DFT results

crystal & space group & method & formation energy [eV per atom] \\
\hline
Ca$_{2}$MgNSb & P4/mmm & vdW-DF & -1.13 \\